compound; symmetry; system; theory; remark; result
MgY2Ag; P4mm; -; N12; -; "density of states N(E) averaged over approximately EF ± 0.2 eV 1.314 states/eV per atom; mean carrier speed at the Fermi energy 2.569 10⁵ m/s"
GaLa3O; P4/mmm; -; r²SCAN; -; "density of states N(E) averaged over approximately EF ± 0.2 eV 0.895 states/eV per atom; intraband plasma frequency ωp (isotropic average) 3.951 eV; ħω_p,ab 4.320 eV; unscreened plasma frequency along c 3.081 eV; direction-averaged ρλ 13.70 10⁻¹⁶ Ω m²; resistivity–mean free path product in the basal plane 11.61 10⁻¹⁶ Ω m²"
IrMnSrP2; I-4m2; -; HSE06; -; density of states N(E) averaged over approximately EF ± 0.2 eV 0.354 states/eV per atom
niobium disilicide; Cmcm; -; SG4; -; density of states N(E) averaged over approximately EF ± 0.2 eV 0.427 states/eV per atom
Bi2Mn2Sr; I4/mmm; at 0.5 GPa; SOGGA; -; "density of states N(E) averaged over approximately EF ± 0.2 eV 0.205 states/eV per atom; largest atomic spin magnetic moment 3.619 μ_B"
Cu3Sc; P63/mmc; on the lattice of ScRh3; AM05; -; density of states N(E) averaged over approximately EF ± 0.2 eV 0.586 states/eV per atom
CuAu4Ni; P4/mmm; -; r²SCAN; -; density of states N(E) averaged over approximately EF ± 0.2 eV 0.430 states/eV per atom
NiCu5Pt2; I4/mmm; +1% biaxial strain in the (100) plane; r2SCAN+SOC; doubtful: the average over energy may be far from the value at the Fermi level itself, and can even change the other way; density of states N(E) averaged over approximately EF ± 0.2 eV 0.694 states/eV per atom
Ti3HfCN2; Imm2; -; HSE06; -; density of states N(E) averaged over approximately EF ± 0.2 eV 0.455 states/eV per atom
Cu5Ti; Cmmm; -; r2SCAN+rVV10; -; density of states N(E) averaged over approximately EF ± 0.2 eV 0.693 states/eV per atom
CuRu4Nb3; I4/mmm; -3.6% biaxial strain in the (001) plane, other dimensions held; r²SCAN; -; "density of states N(E) averaged over approximately EF ± 0.2 eV 0.293 states/eV per atom; strain energy Es 73.82 meV per atom; average in-plane stress (tensile positive) -23.68 GPa"
AuPd2Sc3; P4/mmm; -; PBEsol; -; density of states N(E) averaged over approximately EF ± 0.2 eV 0.748 states/eV per atom